DFT results

When the band of the Si-O stretch of OH bonded to Si (mixed with the bend of OH bonded to Si; the lower in wavenumber of 2 such; 2 modes per cell) at the reacting site after the step O-SiH2I* + H2O → O-SiH2(OH)* + HI (earlier: SiH2I2 binds at O-H and loses I as HI) on OH-terminated α-cristobalite SiO2(101) with 4.9 single Si-OH groups per nm² (computational cell 1.6 nm² in area) is calculated with r²SCAN+rVV10 (remark: not checked against measurements; the product may have lower forms), the absolute IR intensity A per cell (E-field perpendicular to the surface) is 77 km/mol.